Simulation summary

At the transition-state theory on r2SCAN+rVV10 level, the reaction N-H* + HfCp(NMe2)3 → N-Hf(C5H5)(NMe2)2* + HNMe2 (HfCp(NMe2)3 = (cyclopentadienyl)tris(dimethylamido)hafnium) at a full inhibitor layer of pivalic acid (bound by tBuCOOH + NH2* → C5H9O2* + NH3; 3.4 per nm²), less one molecule per cell, on a-Si3N4 surface bearing 4.3 NH2 groups and 4.3 NH groups per nm² (1.16 nm² surface unit cell, gas-phase pressure of 10 Pa) (remark: not checked against measurements; from a constrained structure, not a true saddle; its edge-sharing tetrahedra may be unusually reactive; one patch of a glass that a learned potential made; the final products' energy is unknown; the slab has a lower form; with estimated vibrations) shows a log10 of the net turnover frequency in s⁻¹ at 150 °C, neglecting competing reactions of -40.5, a log10 of the net turnover frequency in s⁻¹ at 250 °C, neglecting competing reactions of -33.6 and a log10 of the net turnover frequency in s⁻¹ at 350 °C, neglecting competing reactions of -28.9. At the transition-state theory on optB88-vdW//r2SCAN+rVV10 level, the reaction PH2(tBu) → PH(tBu)* + H* (opening one of the surface's Si-Si bonds; PH2(tBu) = (tert-butyl)phosphine) on Si(100)-(2×1), with one Cl on each dimer atom (1.18 nm² cell, gas at 10 Pa) (remark: r2SCAN+rVV10 missed its lab check on sticking probabilities; the product can fall back, so it assumes a further step that takes 1 s; with estimated vibrations) shows a log10 of the net turnover frequency in s⁻¹ at 150 °C, neglecting competing reactions of -18.2, a log10 of the net turnover frequency in s⁻¹ at 250 °C, neglecting competing reactions of -17.5, a log10 of the net turnover frequency in s⁻¹ at 350 °C, neglecting competing reactions of -17.0 and a log10 of the net turnover frequency in s⁻¹ at 450 °C, neglecting competing reactions of -16.6.